Relaxed structures from a DFT study of AlMe2(OiPr) adsorbed on bare TiN(111), ending in Ti

They can include metastable forms and reference structures, such as a clean host or a free molecule. Learned potentials proposed many of the starting structures, and made any amorphous part.

A slab (AlC5H13N36O13Ti48, net moment 4.9 μB), relaxed in r2SCAN+rVV10 with the first 48 atoms held:
116
Lattice="10.3475 0 0 -5.1737 8.9612 0 0 0 32" pbc="T T F"
O 1.725 0 5
O 6.898 0 5
O -0.862 1.494 5
O 4.311 1.494 5
O 1.725 2.987 5
O 6.898 2.987 5
O -0.862 4.481 5
O 4.311 4.481 5
O -3.449 5.974 5
O 1.725 5.974 5
O -0.862 7.468 5
O 4.311 7.468 5
Ti 3.449 0 5.95
Ti 8.623 0 5.95
Ti 0.862 1.494 5.95
Ti 6.036 1.494 5.95
Ti -1.725 2.987 5.95
Ti 3.449 2.987 5.95
Ti 0.862 4.481 5.95
Ti 6.036 4.481 5.95
Ti -1.725 5.974 5.95
Ti 3.449 5.974 5.95
Ti -4.311 7.468 5.95
Ti 0.862 7.468 5.95
N 0 0 7.17
N 5.174 0 7.17
N 2.587 1.494 7.17
N 7.761 1.494 7.17
N 0 2.987 7.17
N 5.174 2.987 7.17
N -2.587 4.481 7.17
N 2.587 4.481 7.17
N 0 5.974 7.17
N 5.174 5.974 7.17
N -2.587 7.468 7.17
N 2.587 7.468 7.17
Ti 1.725 0 8.389
Ti 6.898 0 8.389
Ti -0.862 1.494 8.389
Ti 4.311 1.494 8.389
Ti 1.725 2.987 8.389
Ti 6.898 2.987 8.389
Ti -0.862 4.481 8.389
Ti 4.311 4.481 8.389
Ti -3.449 5.974 8.389
Ti 1.725 5.974 8.389
Ti -0.862 7.468 8.389
Ti 4.311 7.468 8.389
N 3.453 0.007 9.629
N 8.62 0.002 9.629
N 0.866 1.49 9.633
N 6.045 1.507 9.63
N -1.715 2.988 9.634
N 3.453 2.993 9.629
N 0.862 4.478 9.635
N 6.043 4.488 9.627
N -1.72 5.974 9.629
N 3.438 5.977 9.631
N 0.858 7.467 9.627
N 6.032 7.471 9.628
Ti 5.187 0.018 10.847
Ti 5.156 5.973 10.846
Ti -2.583 7.464 10.846
Ti 10.335 0.001 10.87
Ti 2.595 1.506 10.871
Ti 7.771 1.498 10.875
Ti 0.011 2.967 10.878
Ti 5.181 2.998 10.875
Ti -2.575 4.484 10.872
Ti 2.581 4.473 10.874
Ti -0.005 5.967 10.872
Ti 2.576 7.468 10.873
N -3.443 8.96 12.046
N 6.905 0.017 12.086
N -0.848 1.491 12.114
N 4.33 1.51 12.077
N 1.726 2.978 12.113
N 6.918 2.998 12.09
N -0.863 4.492 12.102
N 4.3 4.488 12.085
N -3.451 5.978 12.055
N 1.713 5.967 12.09
N -0.856 7.475 12.055
N 4.296 7.465 12.077
Ti 0.903 1.442 13.247
Ti 6.051 1.52 13.199
Ti -1.704 3.007 13.213
Ti 3.467 2.99 13.217
Ti 0.848 4.483 13.212
Ti 6.046 4.515 13.211
Ti 3.431 5.985 13.197
Ti -4.303 7.462 13.184
Ti 0.842 7.484 13.21
Ti -1.705 8.959 13.187
Ti 3.451 8.957 13.214
Ti -1.755 6.044 13.316
H 7.419 5.022 14.629
H 5.647 5.94 14.61
H -0.289 6.538 14.625
H -0.205 8.538 14.603
C 6.783 6.016 14.932
C -0.838 7.586 14.931
Al -2.867 7.972 15.352
H 6.69 5.827 16.006
H -0.61 7.577 16.002
H 1.235 1.15 16.934
O -3.019 8.26 17.025
H 4.667 8.371 17.159
C 1.388 0.321 17.648
C 5.202 8.731 18.041
H 9.765 0.536 18.523
H 3.131 1.241 18.519
H 5.326 7.896 18.735
C 2.164 0.852 18.839
H 1.614 1.653 19.337
H 2.336 0.048 19.557

A slab (AlC5H13N36O13Ti48, net moment 4.9 μB), relaxed in r2SCAN+rVV10 with the first 48 atoms held:
116
Lattice="10.3475 0 0 -5.1737 8.9612 0 0 0 32" pbc="T T F"
O 1.725 0 5
O 6.898 0 5
O -0.862 1.494 5
O 4.311 1.494 5
O 1.725 2.987 5
O 6.898 2.987 5
O -0.862 4.481 5
O 4.311 4.481 5
O -3.449 5.974 5
O 1.725 5.974 5
O -0.862 7.468 5
O 4.311 7.468 5
Ti 3.449 0 5.95
Ti 8.623 0 5.95
Ti 0.862 1.494 5.95
Ti 6.036 1.494 5.95
Ti -1.725 2.987 5.95
Ti 3.449 2.987 5.95
Ti 0.862 4.481 5.95
Ti 6.036 4.481 5.95
Ti -1.725 5.974 5.95
Ti 3.449 5.974 5.95
Ti -4.311 7.468 5.95
Ti 0.862 7.468 5.95
N 0 0 7.17
N 5.174 0 7.17
N 2.587 1.494 7.17
N 7.761 1.494 7.17
N 0 2.987 7.17
N 5.174 2.987 7.17
N -2.587 4.481 7.17
N 2.587 4.481 7.17
N 0 5.974 7.17
N 5.174 5.974 7.17
N -2.587 7.468 7.17
N 2.587 7.468 7.17
Ti 1.725 0 8.389
Ti 6.898 0 8.389
Ti -0.862 1.494 8.389
Ti 4.311 1.494 8.389
Ti 1.725 2.987 8.389
Ti 6.898 2.987 8.389
Ti -0.862 4.481 8.389
Ti 4.311 4.481 8.389
Ti -3.449 5.974 8.389
Ti 1.725 5.974 8.389
Ti -0.862 7.468 8.389
Ti 4.311 7.468 8.389
N 3.446 0.003 9.629
N 8.619 0 9.629
N 0.856 1.496 9.633
N 6.037 1.499 9.624
N -1.722 2.995 9.624
N 3.449 2.985 9.629
N 0.869 4.476 9.635
N 6.039 4.491 9.628
N -1.718 5.985 9.63
N 3.455 5.971 9.63
N -4.315 7.475 9.636
N 0.866 7.464 9.63
Ti -0.01 8.944 10.845
Ti 10.327 0.007 10.877
Ti 2.578 1.488 10.858
Ti 7.767 1.506 10.854
Ti -0.01 2.979 10.874
Ti 5.17 3.007 10.858
Ti -2.581 4.49 10.87
Ti 2.598 4.468 10.879
Ti 0.008 5.964 10.864
Ti 5.175 5.982 10.874
Ti -2.59 7.479 10.868
Ti 2.597 7.453 10.867
N 4.313 1.49 12.021
N 1.717 8.955 12.033
N 1.747 0.004 12.104
N 9.455 1.494 12.093
N 1.736 2.979 12.097
N 6.905 3.012 12.069
N -0.858 4.486 12.09
N 4.318 4.483 12.101
N -3.44 5.994 12.087
N 1.731 5.968 12.083
N -0.863 7.479 12.105
N 4.306 7.473 12.11
Ti 8.559 0.014 13.225
Ti 0.871 1.483 13.188
Ti 6.044 1.51 13.162
Ti -1.724 3.002 13.201
Ti 0.879 4.473 13.198
Ti 6.054 4.511 13.197
Ti -1.716 5.992 13.21
Ti 3.442 5.965 13.212
Ti -4.31 7.491 13.211
Ti 0.868 7.488 13.225
Ti 3.534 0.081 13.328
Ti 3.501 2.92 13.274
H 2.425 1.527 14.19
C 4.708 1.622 14.869
O -0.317 7.782 14.955
H -1.493 6.07 15.311
Al 6.156 0.225 15.439
H 4.633 2.61 15.368
H 4.028 1 15.484
H 0.901 5.647 15.937
C -0.904 6.826 15.892
H -2.642 8.061 16.215
C 0.162 6.056 16.635
C -1.88 7.537 16.799
H -0.296 5.225 17.173
C 6.766 0.215 17.298
H 0.679 6.697 17.349
H -2.384 6.812 17.44
H -1.357 8.255 17.434
H 7.259 1.176 17.483
H 2.334 8.398 17.492
H 5.97 0.115 18.04

A slab (AlC5H13N36O13Ti48, net moment 4 μB), relaxed in r2SCAN+rVV10 with the first 48 atoms held:
116
Lattice="10.3475 0 0 -5.1737 8.9612 0 0 0 32" pbc="T T F"
O 1.725 0 5
O 6.898 0 5
O -0.862 1.494 5
O 4.311 1.494 5
O 1.725 2.987 5
O 6.898 2.987 5
O -0.862 4.481 5
O 4.311 4.481 5
O -3.449 5.974 5
O 1.725 5.974 5
O -0.862 7.468 5
O 4.311 7.468 5
Ti 3.449 0 5.95
Ti 8.623 0 5.95
Ti 0.862 1.494 5.95
Ti 6.036 1.494 5.95
Ti -1.725 2.987 5.95
Ti 3.449 2.987 5.95
Ti 0.862 4.481 5.95
Ti 6.036 4.481 5.95
Ti -1.725 5.974 5.95
Ti 3.449 5.974 5.95
Ti -4.311 7.468 5.95
Ti 0.862 7.468 5.95
N 0 0 7.17
N 5.174 0 7.17
N 2.587 1.494 7.17
N 7.761 1.494 7.17
N 0 2.987 7.17
N 5.174 2.987 7.17
N -2.587 4.481 7.17
N 2.587 4.481 7.17
N 0 5.974 7.17
N 5.174 5.974 7.17
N -2.587 7.468 7.17
N 2.587 7.468 7.17
Ti 1.725 0 8.389
Ti 6.898 0 8.389
Ti -0.862 1.494 8.389
Ti 4.311 1.494 8.389
Ti 1.725 2.987 8.389
Ti 6.898 2.987 8.389
Ti -0.862 4.481 8.389
Ti 4.311 4.481 8.389
Ti -3.449 5.974 8.389
Ti 1.725 5.974 8.389
Ti -0.862 7.468 8.389
Ti 4.311 7.468 8.389
N 3.45 0.001 9.611
N 8.624 0 9.63
N 0.854 1.495 9.623
N 6.045 1.506 9.618
N -1.722 2.993 9.636
N 3.452 2.998 9.621
N 0.863 4.478 9.63
N 6.04 4.493 9.632
N -1.725 5.971 9.632
N 3.45 5.975 9.639
N 0.867 7.461 9.623
N 6.03 7.467 9.63
Ti 5.209 0.008 10.824
Ti 2.571 1.51 10.826
Ti -2.6 7.453 10.845
Ti 7.76 1.492 10.868
Ti -0.004 2.977 10.874
Ti 5.171 3.004 10.859
Ti -2.585 4.489 10.894
Ti 2.589 4.477 10.881
Ti 0.002 5.959 10.87
Ti 5.178 5.982 10.89
Ti 2.577 7.466 10.875
Ti -5.171 8.96 10.877
N 4.339 1.533 12.029
N -0.852 7.447 12.015
N 9.485 1.491 12.094
N 1.709 2.999 12.087
N 6.905 2.992 12.084
N -0.869 4.496 12.111
N 4.305 4.494 12.094
N 1.714 5.983 12.101
N 6.895 5.976 12.133
N 4.318 7.467 12.107
N 1.741 8.949 12.086
N -3.463 8.953 12.067
Ti 3.485 0.054 13.026
Ti 8.643 0.009 13.203
Ti 0.932 1.488 13.228
Ti 6.058 1.5 13.182
Ti 3.433 2.929 13.226
Ti -1.7 2.986 13.212
Ti 0.845 4.506 13.212
Ti 3.43 5.977 13.213
Ti 0.804 7.505 13.22
Ti 5.993 4.429 13.253
Ti -1.74 6.065 13.284
Ti -4.262 7.466 13.282
H 5.146 2.909 14.186
C 2.629 1.116 14.725
O -3.016 6.888 15.041
H 1.58 0.972 15.14
H 6.987 4.302 15.276
H 5.293 5.052 15.264
Al -1.602 8.154 15.383
H 3.105 1.731 15.506
C 6.227 4.884 15.845
C -3.543 6.214 16.241
H 4.931 7.274 16.249
H 5.943 4.267 16.698
H -2.681 6.058 16.897
C 5.788 7.112 16.911
H -4.129 8.084 17.157
C -1.071 8.18 17.265
H 4.838 0.018 17.404
H -0.583 7.25 17.567
H 5.431 6.651 17.835
H -1.891 8.37 17.963

The free adsorbate (AlC5H13O), relaxed in r2SCAN+rVV10:
20
AlC5H13O
Al 0.749 -0.618 -0.993
C -0.48 -2.127 -1.125
H -1.446 -1.832 -1.543
H -0.694 -2.562 -0.144
H -0.08 -2.925 -1.754
C 2.487 -0.602 -1.86
H 3.032 0.328 -1.686
H 2.395 -0.738 -2.941
H 3.114 -1.426 -1.506
C -0.005 1.627 2.083
C -0.609 1.359 0.714
C -1.861 0.501 0.812
O 0.37 0.774 -0.114
H -0.712 2.156 2.725
H 0.898 2.229 1.987
H 0.26 0.683 2.566
H -0.882 2.322 0.261
H -2.286 0.316 -0.176
H -1.628 -0.462 1.273
H -2.62 0.995 1.422

A slab (AlC5H13N36O13Ti48, net moment 1.8 μB), relaxed in rev-vdW-DF2 with the first 48 atoms held:
116
Lattice="10.362 0 0 -5.181 8.9737 0 0 0 32.0448" pbc="T T F"
O 1.727 0 5.007
O 6.908 0 5.007
O -0.863 1.496 5.007
O 4.317 1.496 5.007
O 1.727 2.991 5.007
O 6.908 2.991 5.007
O -0.863 4.487 5.007
O 4.317 4.487 5.007
O -3.454 5.982 5.007
O 1.727 5.982 5.007
O -0.863 7.479 5.007
O 4.317 7.479 5.007
Ti 3.454 0 5.958
Ti 8.635 0 5.958
Ti 0.863 1.496 5.958
Ti 6.045 1.496 5.958
Ti -1.727 2.991 5.958
Ti 3.454 2.991 5.958
Ti 0.863 4.487 5.958
Ti 6.045 4.487 5.958
Ti -1.727 5.982 5.958
Ti 3.454 5.982 5.958
Ti -4.317 7.479 5.958
Ti 0.863 7.479 5.958
N 0 0 7.18
N 5.181 0 7.18
N 2.591 1.496 7.18
N 7.772 1.496 7.18
N 0 2.991 7.18
N 5.181 2.991 7.18
N -2.591 4.487 7.18
N 2.591 4.487 7.18
N 0 5.982 7.18
N 5.181 5.982 7.18
N -2.591 7.479 7.18
N 2.591 7.479 7.18
Ti 1.727 0 8.401
Ti 6.908 0 8.401
Ti -0.863 1.496 8.401
Ti 4.317 1.496 8.401
Ti 1.727 2.991 8.401
Ti 6.908 2.991 8.401
Ti -0.863 4.487 8.401
Ti 4.317 4.487 8.401
Ti -3.454 5.982 8.401
Ti 1.727 5.982 8.401
Ti -0.863 7.479 8.401
Ti 4.317 7.479 8.401
N 3.458 0.007 9.64
N 8.631 0.001 9.639
N 0.867 1.493 9.646
N 6.053 1.51 9.641
N -1.717 2.993 9.645
N 3.459 2.997 9.64
N 0.863 4.483 9.646
N 6.052 4.493 9.639
N -1.722 5.982 9.641
N 3.441 5.984 9.642
N 0.86 7.477 9.64
N 6.04 7.481 9.639
Ti 5.194 0.019 10.861
Ti 2.6 1.507 10.884
Ti 7.783 1.5 10.887
Ti 0.009 2.974 10.895
Ti 5.188 3.002 10.888
Ti -2.577 4.489 10.885
Ti 2.583 4.479 10.887
Ti -0.004 5.973 10.885
Ti 5.162 5.981 10.86
Ti -2.587 7.476 10.861
Ti 2.58 7.478 10.886
Ti 5.168 8.972 10.882
N 6.912 0.016 12.111
N -0.849 1.49 12.14
N 4.337 1.514 12.112
N 1.729 2.979 12.139
N 6.929 3.002 12.115
N -0.865 4.498 12.137
N 4.306 4.494 12.109
N -3.455 5.987 12.07
N 1.715 5.973 12.116
N -0.86 7.485 12.071
N 4.298 7.475 12.113
N -3.448 8.97 12.068
Ti 8.631 0.001 13.218
Ti 0.902 1.444 13.249
Ti 6.066 1.518 13.205
Ti -1.713 3.005 13.222
Ti 3.467 3 13.222
Ti 0.856 4.487 13.222
Ti 6.056 4.524 13.214
Ti 3.435 5.982 13.202
Ti -4.308 7.47 13.193
Ti 0.839 7.493 13.214
Ti -1.71 8.969 13.195
Ti -1.757 6.05 13.316
H 7.436 5.006 14.636
H 5.647 5.93 14.632
H -0.283 6.533 14.638
H -0.19 8.547 14.625
C 6.795 6.011 14.937
C -0.832 7.589 14.941
Al -2.88 7.994 15.363
H 6.719 5.83 16.023
H -0.619 7.573 16.023
H 1.16 1.104 16.974
O -3.017 8.254 17.055
H 4.68 8.271 17.347
C 1.393 0.295 17.702
C 5.259 8.673 18.192
H 3.157 1.315 18.438
H 9.826 0.459 18.7
C 2.222 0.891 18.832
H 5.458 7.853 18.899
H 1.667 1.689 19.348
H 2.476 0.109 19.563

A slab (AlC5H13N36O13Ti48, net moment 2.2 μB), relaxed in vdW-DF2 with the first 48 atoms held:
116
Lattice="10.6041 0 0 -5.3021 9.1834 0 0 0 32.7936" pbc="T T F"
O 1.768 0 5.124
O 7.069 0 5.124
O -0.883 1.531 5.124
O 4.418 1.531 5.124
O 1.768 3.061 5.124
O 7.069 3.061 5.124
O -0.883 4.592 5.124
O 4.418 4.592 5.124
O -3.535 6.122 5.124
O 1.768 6.122 5.124
O -0.883 7.653 5.124
O 4.418 7.653 5.124
Ti 3.534 0 6.098
Ti 8.837 0 6.098
Ti 0.883 1.531 6.098
Ti 6.186 1.531 6.098
Ti -1.768 3.061 6.098
Ti 3.534 3.061 6.098
Ti 0.883 4.592 6.098
Ti 6.186 4.592 6.098
Ti -1.768 6.122 6.098
Ti 3.534 6.122 6.098
Ti -4.418 7.653 6.098
Ti 0.883 7.653 6.098
N 0 0 7.348
N 5.302 0 7.348
N 2.651 1.531 7.348
N 7.953 1.531 7.348
N 0 3.061 7.348
N 5.302 3.061 7.348
N -2.651 4.592 7.348
N 2.651 4.592 7.348
N 0 6.122 7.348
N 5.302 6.122 7.348
N -2.651 7.653 7.348
N 2.651 7.653 7.348
Ti 1.768 0 8.597
Ti 7.069 0 8.597
Ti -0.883 1.531 8.597
Ti 4.418 1.531 8.597
Ti 1.768 3.061 8.597
Ti 7.069 3.061 8.597
Ti -0.883 4.592 8.597
Ti 4.418 4.592 8.597
Ti -3.535 6.122 8.597
Ti 1.768 6.122 8.597
Ti -0.883 7.653 8.597
Ti 4.418 7.653 8.597
N 3.538 0.002 9.865
N 8.834 0.002 9.859
N 0.887 1.528 9.865
N 6.19 1.54 9.863
N -1.761 3.063 9.867
N 3.538 3.066 9.859
N 0.883 4.591 9.867
N 6.193 4.599 9.863
N -1.764 6.122 9.869
N 3.527 6.125 9.863
N -4.419 7.653 9.864
N 0.878 7.652 9.864
Ti 5.31 0.014 11.118
Ti 10.59 0 11.129
Ti 2.66 1.543 11.13
Ti 7.959 1.532 11.13
Ti 0.01 3.042 11.135
Ti 5.304 3.071 11.134
Ti -2.639 4.597 11.146
Ti 2.647 4.586 11.131
Ti -0.007 6.116 11.146
Ti 5.289 6.122 11.116
Ti -2.644 7.642 11.124
Ti 2.642 7.655 11.132
N -3.529 9.179 12.341
N 7.071 0.014 12.39
N -0.87 1.527 12.412
N 4.434 1.546 12.391
N 1.768 3.05 12.412
N 7.087 3.072 12.393
N -0.886 4.601 12.414
N 4.409 4.599 12.388
N 1.754 6.115 12.395
N 7.067 6.124 12.383
N 4.402 7.649 12.393
N -0.879 7.659 12.385
Ti 3.53 0.009 13.512
Ti 8.835 0 13.519
Ti 6.211 1.567 13.504
Ti -1.739 3.064 13.522
Ti 3.547 3.067 13.523
Ti 0.876 4.575 13.521
Ti 6.182 4.603 13.53
Ti 3.499 6.124 13.501
Ti -4.41 7.67 13.51
Ti 0.886 7.667 13.53
Ti 0.924 1.474 13.559
Ti -1.797 6.184 13.641
H 7.544 5.282 15.115
H 5.835 6.034 15.111
H -0.399 6.822 15.124
H -0.199 8.678 15.107
C 6.917 6.208 15.411
C -0.886 7.827 15.421
Al -2.997 8.262 15.713
H 6.87 6.084 16.497
H -0.74 7.815 16.506
H 1.024 1.176 17.301
O -3.177 8.588 17.4
H 4.796 8.523 17.975
C 1.361 0.448 18.056
H 3.135 1.602 18.54
C -5.178 9.012 18.722
C 2.274 1.171 19.055
H 10.133 0.595 19.225
H 5.732 8.265 19.46
H 1.735 1.976 19.561
H 2.639 0.467 19.808

A slab (N36O12Ti48, net moment 7.4 μB), relaxed in rev-vdW-DF2 with the first 48 atoms held:
96
Lattice="10.362 0 0 -5.181 8.9737 0 0 0 32.0448" pbc="T T F"
O 1.727 0 5.007
O 6.908 0 5.007
O -0.863 1.496 5.007
O 4.317 1.496 5.007
O 1.727 2.991 5.007
O 6.908 2.991 5.007
O -0.863 4.487 5.007
O 4.317 4.487 5.007
O -3.454 5.982 5.007
O 1.727 5.982 5.007
O -0.863 7.479 5.007
O 4.317 7.479 5.007
Ti 3.454 0 5.958
Ti 8.635 0 5.958
Ti 0.863 1.496 5.958
Ti 6.045 1.496 5.958
Ti -1.727 2.991 5.958
Ti 3.454 2.991 5.958
Ti 0.863 4.487 5.958
Ti 6.045 4.487 5.958
Ti -1.727 5.982 5.958
Ti 3.454 5.982 5.958
Ti -4.317 7.479 5.958
Ti 0.863 7.479 5.958
N 0 0 7.18
N 5.181 0 7.18
N 2.591 1.496 7.18
N 7.772 1.496 7.18
N 0 2.991 7.18
N 5.181 2.991 7.18
N -2.591 4.487 7.18
N 2.591 4.487 7.18
N 0 5.982 7.18
N 5.181 5.982 7.18
N -2.591 7.479 7.18
N 2.591 7.479 7.18
Ti 1.727 0 8.401
Ti 6.908 0 8.401
Ti -0.863 1.496 8.401
Ti 4.317 1.496 8.401
Ti 1.727 2.991 8.401
Ti 6.908 2.991 8.401
Ti -0.863 4.487 8.401
Ti 4.317 4.487 8.401
Ti -3.454 5.982 8.401
Ti 1.727 5.982 8.401
Ti -0.863 7.479 8.401
Ti 4.317 7.479 8.401
N 3.456 0.003 9.642
N 8.637 0.003 9.642
N 0.865 1.499 9.642
N 6.046 1.499 9.642
N -1.725 2.994 9.642
N 3.456 2.994 9.642
N 0.865 4.49 9.642
N 6.046 4.49 9.642
N -1.725 5.986 9.642
N 3.456 5.986 9.642
N -4.316 7.481 9.642
N 0.865 7.481 9.642
Ti 0.001 0.001 10.881
Ti 5.182 0.001 10.881
Ti 2.591 1.497 10.881
Ti 7.772 1.497 10.881
Ti 0.001 2.993 10.881
Ti 5.182 2.993 10.881
Ti -2.59 4.488 10.881
Ti 2.591 4.488 10.881
Ti 0.001 5.984 10.881
Ti 5.182 5.984 10.881
Ti -2.59 7.479 10.881
Ti 2.591 7.48 10.881
N 1.73 0.005 12.112
N 6.911 0.005 12.112
N -0.861 1.5 12.112
N 4.32 1.5 12.112
N 1.73 2.996 12.112
N 6.911 2.996 12.112
N -0.861 4.492 12.112
N 4.32 4.492 12.112
N -3.451 5.987 12.112
N 1.729 5.987 12.112
N -0.861 7.483 12.112
N 4.32 7.483 12.112
Ti 3.459 0.009 13.219
Ti 8.64 0.009 13.219
Ti 0.868 1.505 13.219
Ti 6.049 1.505 13.219
Ti -1.722 3 13.219
Ti 3.459 3 13.219
Ti 0.869 4.496 13.219
Ti 6.05 4.496 13.219
Ti -1.722 5.992 13.22
Ti 3.459 5.992 13.219
Ti -4.312 7.487 13.219
Ti 0.869 7.487 13.219

A slab (N36O12Ti48, net moment 6.9 μB), relaxed in vdW-DF2 with the first 48 atoms held:
96
Lattice="10.6041 0 0 -5.3021 9.1834 0 0 0 32.7936" pbc="T T F"
O 1.768 0 5.124
O 7.069 0 5.124
O -0.883 1.531 5.124
O 4.418 1.531 5.124
O 1.768 3.061 5.124
O 7.069 3.061 5.124
O -0.883 4.592 5.124
O 4.418 4.592 5.124
O -3.535 6.122 5.124
O 1.768 6.122 5.124
O -0.883 7.653 5.124
O 4.418 7.653 5.124
Ti 3.534 0 6.098
Ti 8.837 0 6.098
Ti 0.883 1.531 6.098
Ti 6.186 1.531 6.098
Ti -1.768 3.061 6.098
Ti 3.534 3.061 6.098
Ti 0.883 4.592 6.098
Ti 6.186 4.592 6.098
Ti -1.768 6.122 6.098
Ti 3.534 6.122 6.098
Ti -4.418 7.653 6.098
Ti 0.883 7.653 6.098
N 0 0 7.348
N 5.302 0 7.348
N 2.651 1.531 7.348
N 7.953 1.531 7.348
N 0 3.061 7.348
N 5.302 3.061 7.348
N -2.651 4.592 7.348
N 2.651 4.592 7.348
N 0 6.122 7.348
N 5.302 6.122 7.348
N -2.651 7.653 7.348
N 2.651 7.653 7.348
Ti 1.768 0 8.597
Ti 7.069 0 8.597
Ti -0.883 1.531 8.597
Ti 4.418 1.531 8.597
Ti 1.768 3.061 8.597
Ti 7.069 3.061 8.597
Ti -0.883 4.592 8.597
Ti 4.418 4.592 8.597
Ti -3.535 6.122 8.597
Ti 1.768 6.122 8.597
Ti -0.883 7.653 8.597
Ti 4.418 7.653 8.597
N 3.536 0.003 9.864
N 8.838 0.003 9.864
N 0.885 1.533 9.864
N 6.187 1.533 9.864
N -1.766 3.064 9.864
N 3.536 3.064 9.864
N 0.885 4.594 9.864
N 6.187 4.594 9.864
N -1.766 6.125 9.864
N 3.536 6.125 9.864
N -4.417 7.655 9.864
N 0.885 7.655 9.864
Ti 0 0.001 11.133
Ti 5.302 0.001 11.133
Ti 2.651 1.531 11.133
Ti 7.953 1.531 11.133
Ti 0 3.062 11.133
Ti 5.302 3.062 11.133
Ti -2.651 4.592 11.133
Ti 2.651 4.593 11.133
Ti 0 6.123 11.133
Ti 5.302 6.123 11.133
Ti -2.651 7.654 11.133
Ti 2.651 7.654 11.133
N 1.769 0.004 12.393
N 7.071 0.004 12.393
N -0.882 1.534 12.393
N 4.42 1.534 12.393
N 1.769 3.065 12.393
N 7.071 3.065 12.393
N -0.882 4.596 12.393
N 4.42 4.596 12.393
N -3.533 6.126 12.393
N 1.769 6.126 12.393
N -0.882 7.657 12.393
N 4.42 7.657 12.393
Ti 3.539 0.008 13.527
Ti 8.841 0.008 13.527
Ti 0.888 1.539 13.528
Ti 6.19 1.539 13.528
Ti -1.763 3.069 13.527
Ti 3.539 3.069 13.528
Ti 0.888 4.6 13.527
Ti 6.19 4.6 13.527
Ti -1.763 6.13 13.528
Ti 3.539 6.13 13.528
Ti -4.414 7.661 13.527
Ti 0.888 7.661 13.528

A slab (AlC5H13N36O13Ti48), relaxed in rev-vdW-DF2 with the first 48 atoms held:
116
Lattice="10.362 0 0 -5.181 8.9737 0 0 0 32.0448" pbc="T T F"
O 1.727 0 5.007
O 6.908 0 5.007
O -0.863 1.496 5.007
O 4.317 1.496 5.007
O 1.727 2.991 5.007
O 6.908 2.991 5.007
O -0.863 4.487 5.007
O 4.317 4.487 5.007
O -3.454 5.982 5.007
O 1.727 5.982 5.007
O -0.863 7.479 5.007
O 4.317 7.479 5.007
Ti 3.454 0 5.958
Ti 8.635 0 5.958
Ti 0.863 1.496 5.958
Ti 6.045 1.496 5.958
Ti -1.727 2.991 5.958
Ti 3.454 2.991 5.958
Ti 0.863 4.487 5.958
Ti 6.045 4.487 5.958
Ti -1.727 5.982 5.958
Ti 3.454 5.982 5.958
Ti -4.317 7.479 5.958
Ti 0.863 7.479 5.958
N 0 0 7.18
N 5.181 0 7.18
N 2.591 1.496 7.18
N 7.772 1.496 7.18
N 0 2.991 7.18
N 5.181 2.991 7.18
N -2.591 4.487 7.18
N 2.591 4.487 7.18
N 0 5.982 7.18
N 5.181 5.982 7.18
N -2.591 7.479 7.18
N 2.591 7.479 7.18
Ti 1.727 0 8.401
Ti 6.908 0 8.401
Ti -0.863 1.496 8.401
Ti 4.317 1.496 8.401
Ti 1.727 2.991 8.401
Ti 6.908 2.991 8.401
Ti -0.863 4.487 8.401
Ti 4.317 4.487 8.401
Ti -3.454 5.982 8.401
Ti 1.727 5.982 8.401
Ti -0.863 7.479 8.401
Ti 4.317 7.479 8.401
N 3.455 0.001 9.624
N 8.635 0 9.642
N 0.853 1.495 9.636
N 6.052 1.508 9.63
N -1.726 2.996 9.647
N 3.457 3.002 9.635
N 0.864 4.483 9.641
N 6.049 4.5 9.642
N -1.726 5.979 9.645
N 3.455 5.982 9.65
N 0.868 7.47 9.636
N 6.04 7.478 9.644
Ti 5.214 0.007 10.838
Ti 2.574 1.512 10.836
Ti 7.769 1.494 10.881
Ti -0.006 2.982 10.885
Ti 5.181 3.011 10.871
Ti -2.587 4.493 10.905
Ti 2.592 4.486 10.891
Ti 0.005 5.965 10.885
Ti 5.184 5.994 10.904
Ti -2.602 7.465 10.862
Ti 2.581 7.472 10.886
Ti 5.18 8.969 10.892
N 4.346 1.534 12.046
N -0.857 7.456 12.04
N 9.496 1.494 12.123
N 1.713 3.003 12.107
N 6.919 2.997 12.107
N -0.874 4.499 12.138
N 4.309 4.502 12.121
N -3.455 5.985 12.149
N 1.718 5.988 12.132
N 4.324 7.475 12.133
N -3.47 8.961 12.091
N 1.741 8.961 12.116
Ti 3.486 0.06 13.042
Ti 8.657 0.003 13.211
Ti 0.938 1.495 13.24
Ti 6.061 1.511 13.192
Ti 3.443 2.925 13.238
Ti -1.704 2.986 13.217
Ti 0.841 4.501 13.218
Ti 3.438 5.989 13.213
Ti 0.801 7.512 13.228
Ti 6.004 4.431 13.257
Ti -1.738 6.062 13.292
Ti -4.272 7.468 13.294
H 5.157 2.915 14.213
C 2.632 1.127 14.745
O -3 6.911 15.05
H 1.571 0.983 15.157
H 7.014 4.311 15.273
H 5.305 5.063 15.279
Al -1.564 8.191 15.409
H 3.105 1.752 15.532
C 6.252 4.894 15.855
C -3.53 6.226 16.255
H 4.956 7.303 16.264
H 5.98 4.266 16.716
H -2.659 6.064 16.912
C 5.815 7.126 16.934
H -4.11 8.1 17.198
C -1.04 8.211 17.305
H 4.894 0.031 17.444
H -0.564 7.266 17.608
H 5.448 6.652 17.857
H -1.867 8.415 18.002
